## In2Ga2As3Sb (space group P1), neutral As vacancy (site 3 of 3), 32-atom cell
GGA-PBE results
average outward movement of the atoms coordinating the defect site: -0.186 Å
largest displacement of a host atom: 1.138 Å

## HfSnSi2O8 (space group #119), neutral V_Si (site 2 of 2), 36-atom cell
GGA-PBE results
average outward movement of the atoms coordinating the defect site: 0.177 Å
largest displacement of a host atom: 0.484 Å

## Li3AgBe4P4 (space group #107), neutral Be_P (site 3 of 3), 24-atom cell
GGA-PBE results
average outward movement of the atoms coordinating the defect site: 0.005 Å
largest displacement of a host atom: 0.535 Å

## LiI (space group P63mc), neutral I vacancy, under -1.2% of biaxial strain in the (0001) plane, 36-atom cell
GGA-PBE results
average outward movement of the atoms coordinating the defect site: -0.230 Å
largest displacement of a host atom: 0.243 Å

## ZnCr2O4 (space group #141), neutral V_Zn, 28-atom cell
r²SCAN results
average outward movement of the atoms coordinating the defect site: 0.111 Å
largest displacement of a host atom: 0.113 Å

## ordered W0.75Mo0.25O3 (space group #99), neutral V_W (site 1 of 3), 32-atom cell
GGA-PBE results
average outward movement of the atoms coordinating the defect site: 0.037 Å
largest displacement of a host atom: 0.212 Å

## KCu4Se3 (space group #123), neutral V_K, 32-atom cell
r²SCAN results
average outward movement of the atoms coordinating the defect site: 0.011 Å
largest displacement of a host atom: 0.030 Å

## Ti2HfCN2 (space group #139), neutral Hf_Ti, 30-atom cell
GGA-PBEsol results
average outward movement of the atoms coordinating the defect site: 0.036 Å
largest displacement of a host atom: 0.059 Å